First-principles data

reaction Al(hfac)(CH3)* → Al(hfac)* + CH3* on Rh(111), hfac: hexafluoroacetylacetonate; r²SCAN+rVV10//rev-vdW-DF2 (remark: the same calculation in rev-vdW-DF2 missed its lab check; the slab's lower magnetic state isn't used); reaction barrier measured from the adsorbed reactant 0.70 eV
the reaction Mo(N(CH3)2)* → Mo* + N(CH3)2* on Mo(321); RPBE//rev-vdW-DF2; reaction barrier measured from the adsorbed reactant 0.43 eV
the reaction CHCHC(O)CHC* → CCHC(O)CHC* + H* on Ru(0001); r²SCAN+rVV10//rev-vdW-DF2 (remark: the same calculation in rev-vdW-DF2 missed its lab check); reaction barrier measured from the adsorbed reactant 0.27 eV
H–P bond cleavage in adsorbed PH, leaving H* and P*, on tetragonal MoSi2(112) with Si termination; RPBE//rev-vdW-DF2 (remark: the surface itself rearranges; the barrier may be too low, as DFT didn't follow the whole path); reaction barrier measured from the adsorbed reactant 0.18 eV
reaction Ir(EtCp)(chd)* → Ir(cyclo[C(CHCH3)CHCHCHCH])(chd)* + H* on Ir(111) precovered with 5.0 O per nm², 1.61 nm² cell, chd: 1,3-cyclohexadiene; RPBE//rev-vdW-DF2 (remark: an adsorbed state may be short-lived; the reactant is unbound in this method, so this means little); reaction barrier measured from the adsorbed reactant 1.15 eV